{"compound": "O vacancy plus F close to the interface between monoclinic-phase HfO₂(001) and amorphous SiO₂", "system": "z = 0.8 Å into m-HfO₂, with z = 0 at interface 2", "method": "HSE06", "remark": "one site in one model; a lower state of another sort isn't counted; not checked against measurements", "passivation reaction energy (negative if exothermic) exchanging atoms with F2 molecules (Fermi level at mid-gap of monoclinic HfO2) [eV]": -5.55, "passivation reaction energy (negative if exothermic) from HF, releasing 1/2 H2 (Fermi level at mid-gap of monoclinic HfO2) [eV]": -2.65}
{"compound": "V_O + 2F defect close to the a-HfO₂/1L-MoS₂ interface", "system": "depth in a-HfO₂ = 1.1 Å, relative to interface 1", "method": "r²SCAN+rVV10", "remark": "one site in one model; the defect moves or rebonds away from this site; a lower structure may be missing; not checked against measurements", "ΔE of passivation with a F₂ molecular reference at EF = E_midgap(1L MoS₂), negative = exothermic [eV]": -6.89, "passivation reaction energy (negative if exothermic) from 2 HF, releasing H2 (Fermi level at mid-gap of monolayer MoS2) [eV]": -1.26}
{"compound": "an O vacancy with added 2 F near the interface of amorphous La2O3 on amorphous SiO2", "system": "0.5 Å into the amorphous La2O3 from interface 1", "method": "HISS", "remark": "one site in one model; not checked against measurements", "ΔE of the passivation reaction with F₂ molecules as reference, EF = midgap of a-La₂O₃ (ΔE < 0 exothermic) [eV]": -10.71, "passivation reaction energy (negative if exothermic) from 2 HF, releasing H₂, Fermi level at mid-gap of amorphous La₂O₃ [eV]": -4.63}
{"compound": "•N≡Si2Ga dangling bond with an added F, near the interface of Si₃N₄ on polar-face Al₀.₂₅Ga₀.₇₅N", "system": "1.3 Å inside a-Si₃N₄, from interface 1, the metal face (0001) of Al₀.₂₅Ga₀.₇₅N against Si₃N₄", "method": "HISS", "remark": "one site in one model; the site was built around H, so may be tight; a lower structure may be missing; the passivant doesn't stay bonded at the defect; the defect moves or rebonds away from this site; not checked against measurements", "final-minus-initial energy of the passivation reaction, exchanging atoms with molecular F₂, at EF = Ev + Eg/2 of Al₀.₂₅Ga₀.₇₅N [eV]": -1.99, "defect passivation reaction energy from HF evolving 1/2 H₂, exothermic negative, EF at midgap of Al₀.₂₅Ga₀.₇₅N [eV]": 1.05}
{"compound": "C on Si's site with added F near the interface of SiO2 on the polar faces of 4H-SiC", "system": "3.2 Å into the 4H-SiC from interface 1, the Si face, (0001), of 4H-SiC against SiO2", "method": "HSE06", "remark": "one site in one model; its depth differs with its charge; not checked against measurements", "passivation reaction energy referenced to F₂ molecules, with the Fermi level at midgap of 4H-SiC (negative = exothermic) [eV]": -0.14, "ΔE_pass for HF → 1/2 H₂ passivation (exothermic < 0), EF at midgap of 4H-SiC [eV]": 2.76}
{"compound": "O vacancy with 2 F atoms added near the interface between Si₄O₅N₂ and Si(001)", "system": "depth in a-Si₄O₅N₂ = 4.7 Å, relative to interface 1", "method": "HSE06", "remark": "one site in one model; its depth differs with its charge; not checked against measurements", "ΔE_rxn for passivation (ref. molecular F₂, EF at Si midgap, neg. = exothermic) [eV]": -10.95, "passivation reaction energy (negative if exothermic) from 2 HF, releasing H2 (Fermi level at mid-gap of Si) [eV]": -5.14}
{"compound": "vacancy on an O site with F incorporated, near the interface of Al₂O₃ on InAs(001) with In termination", "system": "0.4 Å into the amorphous Al2O3 from interface 1, the upper cation-terminated (001) face of InAs against Al2O3", "method": "HISS", "remark": "one site in one model; includes a wider rearrangement of the stack; a lower structure may be missing; not checked against measurements", "final-minus-initial energy of the passivation reaction, exchanging atoms with molecular F₂, at EF = Ev + Eg/2 of InAs [eV]": -5.01, "defect passivation reaction energy from HF evolving 1/2 H₂, exothermic negative, EF at midgap of InAs [eV]": -1.97}
{"compound": "V_N–F pair near the Si₃N₄/GaN heterointerface on the polar faces", "system": "a-Si₃N₄/GaN(0001̄) N-face, interface 2, 1.4 Å into the a-Si₃N₄", "method": "r2SCAN", "remark": "one site in one model; not checked against measurements", "final-minus-initial energy of the passivation reaction, exchanging atoms with molecular F₂, at EF = Ev + Eg/2 of GaN [eV]": -3.85, "defect passivation reaction energy from HF evolving 1/2 H₂, exothermic negative, EF at midgap of GaN [eV]": -1.03}
{"compound": "(V_O + F) complex near the interface of an amorphous Al₂O₃ layer on SnO(001)", "system": "depth in a-Al₂O₃ = 1.1 Å, relative to interface 1", "method": "HISS", "remark": "one site in one model; not checked against measurements", "final-minus-initial energy of the passivation reaction, exchanging atoms with molecular F₂, at EF = Ev + Eg/2 of SnO [eV]": -6.12, "defect passivation reaction energy from HF evolving 1/2 H₂, exothermic negative, EF at midgap of SnO [eV]": -3.08}
{"compound": "dangling bond on a Ge atom back-bonded to three Ge atoms, with F added, near the interface between GeO₂ and Ge(001)", "system": "0.8 angstroms inside the germanium from interface 1", "method": "HSE06", "remark": "one site in one model; the site was built around H, so may be tight; a lower structure may be missing; not checked against measurements", "ΔE_rxn for passivation (ref. molecular F₂, EF at Ge midgap, neg. = exothermic) [eV]": -3.23, "energy of passivation by HF with elimination of 1/2 H₂ (EF midway between the Ge VBM and CBM, negative if exothermic) [eV]": -0.33}
{"compound": "substitutional W on an Ga site with added F near the amorphous HfO₂/amorphous InGaZnO₄ interface", "system": "depth in a-InGaZnO₄ = 6.1 Å, relative to interface 1", "method": "HSE06", "remark": "one site in one model; includes a wider rearrangement of the stack; an unsure charge correction; not checked against measurements", "ΔE of the passivation reaction with F₂ molecules as reference, EF = midgap of a-InGaZnO₄ (ΔE < 0 exothermic) [eV]": -1.41, "energy of reaction for passivation from HF with 1/2 H₂ given off, Fermi energy at midgap of amorphous InGaZnO₄ (negative = exothermic) [eV]": 1.49}
{"compound": "Ge dangling bond backed by Si_2Ge, with added F, in the interface region of SiO₂ on a strain-relaxed Si₀.₅Ge₀.₅(001) substrate", "system": "Si₀.₅Ge₀.₅ side of interface 2, d = 0.5 Å", "method": "r2SCAN", "remark": "one site in one model; the site was built around H, so may be tight; a lower structure may be missing; not checked against measurements", "final-minus-initial energy of the passivation reaction, exchanging atoms with molecular F₂, at EF = Ev + Eg/2 of Si₀.₅Ge₀.₅ [eV]": -3.73, "defect passivation reaction energy from HF evolving 1/2 H₂, exothermic negative, EF at midgap of Si₀.₅Ge₀.₅ [eV]": -0.91}
{"compound": "an N dangling bond (backed by two Si) with added F near the interface of Si3N4 on Si(001)", "system": "1.4 Å into the amorphous Si3N4 from interface 2", "method": "HSE06", "remark": "one site in one model; the site was built around H, so may be tight; a lower structure may be missing; not checked against measurements", "ΔE_rxn for passivation (ref. molecular F₂, EF at Si midgap, neg. = exothermic) [eV]": -0.88, "energy of passivation by HF with elimination of 1/2 H₂ (EF midway between the Si VBM and CBM, negative if exothermic) [eV]": 2.02}